Calculated properties

NaCaSbO4 (space group Pbcn) by derived from HSE06, and from the study of self-trapping (r2SCAN, with the carrier's self-interaction removed) → computed bandgap minus the depth of the self-trapped hole (STH) level 1.51 eV
Li2La5Y3Si6O26 (space group No. 143) by derived from HSE06, and from the study of self-trapping (r2SCAN, with the carrier's self-interaction removed) → computed bandgap minus the depth of the self-trapped hole (STH) level 2.10 eV